Simulation summary

crystal  symmetry  system  method  result
BiTe  Fm-3m  -  OFR2  density of states within about 0.2 eV of the Fermi level 0.789 states/eV per atom; mean Fermi velocity 11.84 10⁵ m/s
La2Ir3Pd4  Fmmm  -  r²SCAN-L  density of states within about 0.2 eV of the Fermi level 0.860 states/eV per atom
Au5NiBi  P4/mmm  -  DFT-PBEsol  density of states within about 0.2 eV of the Fermi level 0.527 states/eV per atom
HfCu4Zn  F-43m  [110] axis strained uniaxially by -1.5%  DFT-PBEsol  density of states within about 0.2 eV of the Fermi level 0.195 states/eV per atom; energy relative to the unstrained cell 1.949 meV/atom; uniaxial stress, positive in tension -3.084 GPa